Calculated properties

Compound	Symmetry	Case	Functional	Result
Ga3In3S2Se4	Cm	freestanding sheet, 1 ML	r2SCAN+D3(BJ)	mean distance to the nearest neighbour 2.472 Å; height between the outermost atoms 5.469 Å; lattice constant a 3.815 Å; lattice constant b 19.89 Å
(010)-oriented W2Nb surface	Fmmm	film thickness 11.4 Å	DFT-PBE	mean distance to the nearest neighbour 2.739 Å; distance between the film's outermost nuclei 9.176 Å; shortest distance between two atoms 2.703 Å
Au3K2	-	thin film exposing the (100) face, roughly 7 Å in thickness, outermost Au sites occupied by Cu	DFT-PBEsol	mean distance to the nearest neighbour 2.805 Å; height between the outermost atoms 5.191 Å; distance from a replaced site to the nearest atom of the rest of the film 2.516 Å
Ce2NAs	-	thin film exposing the (11-20) face, approximately 8 Å thick, indexed in the ordered unit cell, with La on the outermost Ce sites	DFT-PBEsol	mean distance to the nearest neighbour 2.462 Å; height between the outermost atoms 6.480 Å; distance from a replaced site to the nearest atom of the rest of the film 2.389 Å